Calculated properties

formula	symmetry	method	result
LiGeVTe3	P21/m	r2SCAN+rVV10	modulus of the V atomic spin moment with SO coupling 2.10 μ_B
V3AuN	Pm-3m	r2SCAN meta-GGA	modulus of the V atomic spin moment with SO coupling 1.11 μ_B
Rb2OsF6	P-3m1, No. 164	r2SCAN meta-GGA	modulus of the Os atomic spin moment with SO coupling 0.93 μ_B
FeIn2SnO6	P1, No. 1	r2SCAN+U	modulus of the Fe atomic spin moment with SO coupling 3.42 μ_B